- F-43m AlP containing 7.6×10²⁰ cm⁻³ of Se_P defects (3.12% of P sites), periodic array of neutral dopants, at the undoped r2SCAN lattice, no spin-orbit coupling: HSE06 on r2SCAN geometries (remark: not checked against measurements) Fermi level above the conduction band edge 0.343 eV
- dissociative attachment process e + CrOF4 → F⁻ + CrOF3 in the gas phase: CCSD(T)//ωB97X-D3(BJ) (remark: not checked against measurements; some of this molecule's thresholds have a large triples correction) thermochemical threshold energy at 0 K -1.49 eV
- interstitial O in amorphous In-Ga-Zn oxide (In:Ga:Zn = 3:1:2), at a site where it rests at charge 0 as a peroxide ion, with O bonded to Zn at 1.93 Å, In at 2.44 Å, and O bonded to In at 2.27 Å, In at 2.31 Å, In at 2.32 Å: HSE06 hybrid DFT (remark: a learned potential made the glass; not checked against measurements, and a related check on crystals missed; the RPA puts such levels lower in energy; one site in one model; includes a lasting rearrangement of the glass) transition level below conduction band (0/-2) 1.08 eV
- gaseous SiH2(OMe), name: dihydrido(methoxo)silicon: G0W0@ωB97X-D3(BJ)//ωB97X-D3(BJ) (remark: not checked against measurements) binding energy of occupied level 1 (counted from the highest, with levels of like energy grouped) 8.3 eV, binding energy of occupied level 2 (counted from the highest, with levels of like energy grouped) 11.4 eV, binding energy of occupied level 3 (counted from the highest, with levels of like energy grouped) 11.8 eV, binding energy of occupied level 4 (counted from the highest, with levels of like energy grouped) 12.3 eV, binding energy of occupied level 5 (counted from the highest, with levels of like energy grouped) 12.8 eV, binding energy of occupied level 6 (counted from the highest, with levels of like energy grouped) 13.0 eV
- diffusion of subsurface N toward the Ru(10-10) surface, the most weakly bound atom of an adsorbed layer of 4.3 N atoms/nm² (3 per cell), with the others left on the surface, from its most stable site up to 2.15 Å deep to that on the surface: RPBE + harmonic transition-state theory on rescaled rev-vdW-DF2 geometries and vibrations (remark: not checked against measurements) log10 of the rate constant in s⁻¹ (200 °C) 12.9, log10 of the rate constant in s⁻¹ (300 °C) 12.9, log10 of the rate constant in s⁻¹ (400 °C) 12.9
- one bismuth atom on free-standing monolayer 1H-MoSe2 with oxygen in place of one selenium of the upper face, where it lands from below: r2SCAN+rVV10 (remark: this method missed its lab check) height above the sheet's mid-plane -4.70 Å
- AlN in the flat-layer P6_3/mmc-type hexagonal structure (planarity imposed), with Zn on 16.7% and Si on 16.7% of cation sites, clamped to the wurtzite phase's (0001) plane at -2% biaxial strain, one quasi-random Al32Zn8Si8N48 cell: DFT-LDA (remark: not checked against measurements) lattice constant a 3.018 Å, lattice constant c 4.831 Å
- O vacancy near the interface of SiO2-on-Si(001) (structure model 3), 0.9 Å into the Si from interface 1, total charge 0, reaction: among the atoms of Si-Si + NH3, a step that breaks N-H and forms Si-H: HISS (remark: one path at one site in one model; a more direct path may be much lower; not checked against measurements) forward barrier 0.43 eV, reverse barrier 0.97 eV